Within r²SCAN+rVV10, the reaction Mo(CO)6 → Mo(CO)5* + CO on Si(110) covered by a monolayer of hydrogen (one atom bound to each uppermost Si) (1.25 nm² supercell) (remark: not checked against measurements) is found to have a reaction energy to the adsorbed products, relative to the separated reactants of 0.55 eV, a reaction energy from the separated reactants to the separated products of 0.65 eV and an energy required to desorb the gaseous product of 0.10 eV.
Within rev-vdW-DF2//r²SCAN+rVV10, the reaction Mo(PhEt)2 → Mo(PhEt)* + PhEt (Mo(PhEt)2 = bis(ethylbenzene)molybdenum) on amorphous HfO2 with 6.7 OH per nm² (1.19 nm² cell) (remark: not checked against measurements; one patch of a glass that a learned potential made) is found to have a reaction energy to the adsorbed products, relative to the separated reactants of 0.21 eV, a reaction energy from the separated reactants to the separated products of 0.83 eV and an energy required to desorb the gaseous product of 0.61 eV.